Calculated properties

compound	case	method	remark	¹⁷O NMR quadrupolar coupling parameter C_Q [MHz]	quadrupole asymmetry parameter η
amorphous InGaZnO4 of low density (4.75 g/cm³)	O atom (bonded to 1 In, 1 Ga and 1 Zn at 1.80 to 2.06 Å), defect-free, quenched sample 4	DFT-r2SCAN	such values missed their lab check; a learned potential made the glass	4.28	0.61